First-principles data

Compound	System	Functional	Remark	IIR per cell (E ⊥ surface) [km/mol]
OH-terminated α-cristobalite SiO2(101) with 4.9 single Si-OH groups per nm²	band of the bend of OH bonded to Si (mixed with the Si-O stretch of OH bonded to Si; motion of the slab's own bonds; 2 modes per cell) at the reacting site before the step O-H* + SiMe2(NMe2)2 → O-SiMe(NMe2)2* + CH4, 1.6 nm² cell	DFT (PBEsol)	not checked against measurements	30